{"compound": "InTlP₂", "space_group": "Cm", "system": "silicon dopant on an indium site, under -2% of biaxial strain in the (11-20) plane ({110} on the underlying cubic axes), 1 in 9", "method": "GGA-PBE", "energy of substitution [eV]": 0.68}
{"compound": "ordered ThAs₀.₂₅P₀.₇₅", "space_group": "Im3̄m", "system": "germanium dopant on an arsenic site, 1 in 4", "method": "r2SCAN+SOC", "remark": "doubtful: it includes the strain energy of another functional's geometry", "energy of substitution [eV]": 1.52}
{"compound": "HfNbAlC", "space_group": "P-3m1", "system": "N substituting for C (next to 6 Hf), 1 in 8", "method": "r2SCAN+SOC", "remark": "doubtful: it includes the strain energy of another functional's geometry", "energy of substitution [eV]": -1.86}
{"compound": "Au₃K₃Sb₂", "space_group": "R3̄m", "system": "germanium dopant on an antimony site, 1 in 8", "method": "GGA-PBE", "remark": "doubtful", "energy of substitution [eV]": 1.03}